DFT results

Compound  Space group  Method  Result
Hf2Pd2Ge  P4/mbm, No. 127  DFT-r2SCAN  unscreened Drude plasma frequency ħω_p 4.11 eV; lowest unscreened intraband plasma energy over electric-field directions 2.68 eV; energy of the lowest plasmon mode 9.48 eV; solar absorptance at zero transmittance 40 %; visible light transmission (VLT) through a 10 nm film 20 %; hyperbolic bandwidth 0.00 eV
Y5Te5Se2  C2/m  r2SCAN+rVV10  unscreened Drude plasma frequency ħω_p 1.87 eV; lowest unscreened intraband plasma energy over electric-field directions 0.96 eV; energy of the lowest plasmon mode 16.01 eV; solar absorptance at zero transmittance 73 %; visible light transmission (VLT) through a 10 nm film 71 %; hyperbolic bandwidth 0.40 eV
TaNbSe4  P-6m2  r2SCAN+rVV10  unscreened Drude plasma frequency ħω_p 1.76 eV; lowest unscreened intraband plasma energy over electric-field directions 1.19 eV; energy of the lowest plasmon mode 0.56 eV; transparency window width above the plasmon energy 0.55 eV; solar absorptance at zero transmittance 69 %; visible light transmission (VLT) through a 10 nm film 51 %
Pd3AuBi8  R-3  r2SCAN+rVV10  unscreened Drude plasma frequency ħω_p 3.98 eV; energy of the lowest plasmon mode 14.17 eV; localized surface plasmon resonance quality factor −ε1/ε2 at 633 nm 0.37; solar absorptance at zero transmittance 30 %; visible light transmission (VLT) through a 10 nm film 15 %; hyperbolic bandwidth 0.00 eV
ScO  R-3m, No. 166  DFT-r2SCAN  unscreened Drude plasma frequency ħω_p 1.72 eV; lowest unscreened intraband plasma energy over electric-field directions 0.70 eV; energy of the lowest plasmon mode 3.39 eV; transparency window width above the plasmon energy 0.77 eV; localized surface plasmon resonance quality factor −ε1/ε2 at 633 nm 0.25; solar absorptance at zero transmittance 59 %
TiNbRhIr  I-4m2, No. 119  DFT-r2SCAN  unscreened Drude plasma frequency ħω_p 5.40 eV; lowest unscreened intraband plasma energy over electric-field directions 5.12 eV; energy of the lowest plasmon mode 12.60 eV; solar absorptance at zero transmittance 39 %; visible light transmission (VLT) through a 10 nm film 13 %; hyperbolic bandwidth 0.00 eV
Ce2PO2  P-3m1, No. 164  DFT-r2SCAN  unscreened Drude plasma frequency ħω_p 0.52 eV; lowest unscreened intraband plasma energy over electric-field directions 0.05 eV; energy of the lowest plasmon mode 14.69 eV; solar absorptance at zero transmittance 67 %; visible light transmission (VLT) through a 10 nm film 39 %; hyperbolic bandwidth 0.00 eV
Sc2Au6Zn  P42/mnm, No. 136  DFT-r2SCAN  unscreened Drude plasma frequency ħω_p 4.02 eV; lowest unscreened intraband plasma energy over electric-field directions 3.74 eV; energy of the lowest plasmon mode 11.27 eV; localized surface plasmon resonance quality factor −ε1/ε2 at 633 nm 0.72; solar absorptance at zero transmittance 36 %; visible light transmission (VLT) through a 10 nm film 34 %
Ti3Fe4Zn  P4/mmm, No. 123  DFT-r2SCAN  unscreened Drude plasma frequency ħω_p 4.34 eV; energy of the lowest plasmon mode 15.21 eV; solar absorptance at zero transmittance 42 %; visible light transmission (VLT) through a 10 nm film 25 %; hyperbolic bandwidth 0.00 eV; interband ε2 averaged over 800–2500 nm 39
LaRhGe  P21/c, No. 14  DFT-r2SCAN  unscreened Drude plasma frequency ħω_p 1.97 eV; lowest unscreened intraband plasma energy over electric-field directions 1.73 eV; energy of the lowest plasmon mode 13.39 eV; solar absorptance at zero transmittance 48 %; visible light transmission (VLT) through a 10 nm film 21 %; hyperbolic bandwidth 0.00 eV
Mg3Sc4S8  C2/m, No. 12  DFT-r2SCAN  unscreened Drude plasma frequency ħω_p 3.27 eV; lowest unscreened intraband plasma energy over electric-field directions 3.02 eV; energy of the lowest plasmon mode 1.42 eV; transparency window width above the plasmon energy 0.09 eV; solar absorptance at zero transmittance 72 %; visible light transmission (VLT) through a 10 nm film 92 %
Ba2LaSe3  P-3m1, No. 164  r2SCAN+rVV10  unscreened Drude plasma frequency ħω_p 2.70 eV; lowest unscreened intraband plasma energy over electric-field directions 1.47 eV; energy of the lowest plasmon mode 1.30 eV; onset of interband transitions 0.40 eV; transparency window width above the plasmon energy 0.10 eV; solar absorptance at zero transmittance 72 %
Ta5Nb4Pt  P4/mmm, No. 123  DFT-r2SCAN  unscreened Drude plasma frequency ħω_p 5.85 eV; lowest unscreened intraband plasma energy over electric-field directions 4.57 eV; energy of the lowest plasmon mode 21.77 eV; localized surface plasmon resonance quality factor −ε1/ε2 at 633 nm 0.45; solar absorptance at zero transmittance 32 %; visible light transmission (VLT) through a 10 nm film 26 %
In2SnAs3  Imm2  r2SCAN+rVV10  unscreened Drude plasma frequency ħω_p 3.63 eV; lowest unscreened intraband plasma energy over electric-field directions 1.37 eV; energy of the lowest plasmon mode 1.54 eV; onset of interband transitions 0.53 eV; transparency window width above the plasmon energy 0.00 eV; solar absorptance at zero transmittance 61 %
Ti5Ru6Sn  Immm, No. 71  DFT-r2SCAN  unscreened Drude plasma frequency ħω_p 1.61 eV; lowest unscreened intraband plasma energy over electric-field directions 1.38 eV; energy of the lowest plasmon mode 14.85 eV; solar absorptance at zero transmittance 43 %; visible light transmission (VLT) through a 10 nm film 10 %; hyperbolic bandwidth 0.00 eV
Tl2F5  C2/c, No. 15  DFT-r2SCAN  unscreened Drude plasma frequency ħω_p 3.09 eV; lowest unscreened intraband plasma energy over electric-field directions 2.88 eV; energy of the lowest plasmon mode 1.98 eV; transparency window width above the plasmon energy 2.50 eV; solar absorptance at zero transmittance 53 %; visible light transmission (VLT) through a 10 nm film 98 %